Computed values

formula; space group; system; theory; calculated energy band gap [eV]
Hg4Se2Te3Zn; R3m; [0001]–[1-100] shear strain: +1.5%; HSE06; 0.00